{"compound": "orthorhombic BiAsO4", "space_group": "Pmn2_1", "measured": "BiAsO4 (β, I41/a): refractive index 2.2 (at 589 nm, only one index listed)", "method": "r²SCAN shifted to the HSE06 gap", "n_∞": 2.04, "high-frequency dielectric constant ε_∞": 4.17, "RI at 589 nm": 2.10, "zero-frequency electronic birefringence Δn(0)": 0.024, "birefringence Δn at 589 nm": 0.018, "V_d": 25}
{"compound": "YGeF7", "space_group": "P21", "method": "r²SCAN shifted to the HSE06 gap", "n_∞": 1.45, "high-frequency dielectric constant ε_∞": 2.10, "RI at 589 nm": 1.46, "zero-frequency electronic birefringence Δn(0)": 0.016, "birefringence Δn at 589 nm": 0.017, "V_d": 100}
{"compound": "orthorhombic MgFeGaO4", "space_group": "Imma", "method": "r²SCAN+U shifted to the HSE06 gap", "n_∞": 1.93, "high-frequency dielectric constant ε_∞": 3.72, "RI at 589 nm": 1.98, "zero-frequency electronic birefringence Δn(0)": 0.046, "birefringence Δn at 589 nm": 0.059, "V_d": 26}
{"compound": "cubic KBaIrH6", "space_group": "F-43m", "method": "r²SCAN shifted to the HSE06 gap + spin-orbit coupling", "n_∞": 1.87, "high-frequency dielectric constant ε_∞": 3.48, "RI at 589 nm": 1.91, "V_d": 30, "lowest photon energy with direct absorption coefficient α_dir ≥ 1 μm⁻¹ [eV]": 4.77, "calculated blueshift of the absorption onset from the bandgap [eV]": 0.75}
{"compound": "tetragonal Mg30FeNbO32", "space_group": "P4/mmm", "method": "r²SCAN+U shifted to the HSE06 gap", "n_∞": 1.74, "high-frequency dielectric constant ε_∞": 3.03, "RI at 589 nm": 1.82, "zero-frequency electronic birefringence Δn(0)": 0.013, "birefringence Δn at 589 nm": 0.140, "lowest photon energy with direct absorption coefficient α_dir ≥ 1 μm⁻¹ [eV]": 2.17}
{"compound": "orthorhombic RaYCuSe3", "space_group": "Cmcm", "method": "r²SCAN+rVV10 shifted to the HSE06 gap", "n_∞": 2.52, "high-frequency dielectric constant ε_∞": 6.37, "RI at 589 nm": 2.71, "zero-frequency electronic birefringence Δn(0)": 0.085, "birefringence Δn at 589 nm": 0.100, "lowest photon energy with direct absorption coefficient α_dir ≥ 1 μm⁻¹ [eV]": 2.58}
{"compound": "tetragonal RbK2AsO4", "space_group": "I-42m", "method": "r²SCAN shifted to the HSE06 gap", "n_∞": 1.58, "high-frequency dielectric constant ε_∞": 2.50, "RI at 589 nm": 1.60, "zero-frequency electronic birefringence Δn(0)": 0.004, "birefringence Δn at 589 nm": 0.004, "V_d": 52}
{"compound": "tetragonal Ti3Ni4Bi2Sb2", "space_group": "I-42m", "method": "r²SCAN shifted to the HSE06 gap", "n_∞": 4.52, "high-frequency dielectric constant ε_∞": 20.4, "RI at 589 nm": 4.77, "zero-frequency electronic birefringence Δn(0)": 0.025, "birefringence Δn at 589 nm": 0.246, "lowest photon energy with direct absorption coefficient α_dir ≥ 1 μm⁻¹ [eV]": 1.30}
{"compound": "monoclinic K2SrPuO4", "space_group": "P2/m", "method": "r²SCAN shifted to the HSE06 gap", "n_∞": 1.81, "high-frequency dielectric constant ε_∞": 3.29, "RI at 589 nm": 1.85, "zero-frequency electronic birefringence Δn(0)": 0.137, "birefringence Δn at 589 nm": 0.153, "V_d": 34}
{"compound": "tetragonal Cs2NiF5", "space_group": "P4/mmm", "method": "r²SCAN+U shifted to the HSE06 gap", "n_∞": 1.52, "high-frequency dielectric constant ε_∞": 2.32, "RI at 589 nm": 1.54, "zero-frequency electronic birefringence Δn(0)": 0.045, "birefringence Δn at 589 nm": 0.049, "V_d": 38}
{"compound": "triclinic RbSn2VF8", "space_group": "P-1", "method": "r²SCAN+U+rVV10 shifted to the HSE06 gap", "n_∞": 1.67, "high-frequency dielectric constant ε_∞": 2.78, "RI at 589 nm": 1.70, "zero-frequency electronic birefringence Δn(0)": 0.061, "birefringence Δn at 589 nm": 0.070, "V_d": 33}
{"compound": "monoclinic FeZrBr6", "space_group": "C2/c", "method": "r²SCAN+U+rVV10 shifted to the HSE06 gap", "n_∞": 2.10, "high-frequency dielectric constant ε_∞": 4.42, "RI at 589 nm": 2.21, "zero-frequency electronic birefringence Δn(0)": 0.047, "birefringence Δn at 589 nm": 0.062, "V_d": 12}